Calculated properties

r²SCAN+rVV10 run on Rh (001) on an Al2O3 (0001) (corundum structure) substrate (remark: this method failed a lab check: a work of adhesion's change between two substrates) finished: work of separation = 1.41 J/m², min(W_sep, 2γ_metal) = 1.41 J/m², wetting angle θ = 123 degrees
r²SCAN+rVV10 run on PtSn (10-10) [P63/mmc] deposited on SrNbO3 (010) [Pnma], lattice match 2 finished: work of separation = 1.36 J/m², minimum interfacial distance = 3.10 Å, work function difference (PtSn minus SrNbO3) = 2.18 eV
r²SCAN+rVV10 run on Sn (110) [I41/amd] deposited on Sr2Nb5O9 (001) [P4/mmm] finished: work of separation = 1.03 J/m², minimum interfacial distance = 3.37 Å, work function difference (Sn minus Sr2Nb5O9) = 2.92 eV
r²SCAN+rVV10 run on P63/m Nb3S4(10-10) on P-3m1 CaMg2N2(0001) (remark: this method failed a lab check: work of separation) finished: work of separation = 1.64 J/m²